DFT results

DFT (r2SCAN) predicts that an O atom (bonded to 2 Ga and 1 Zn; 3.49 Å from the defect) at an O vacancy (charge +2; the missing O was bonded to 1 In and 2 Zn; nearest metals In at 2.2 Å, Zn at 2.4 Å, Zn at 2.5 Å, Ga at 2.7 Å and Ga at 2.8 Å) in amorphous InGaZnO4 (remark: not checked against measurements; a learned potential made the glass; without the cell's charged background, about 0.2 eV higher per unit of positive charge; with the core hole its sign may differ) has an initial-state chemical shift of the O 1s binding energy from its mean in the defect-free film of 0.34 eV and a ΔE_B(O 1s, initial state) with respect to the same site in the defect-free cell of 0.22 eV.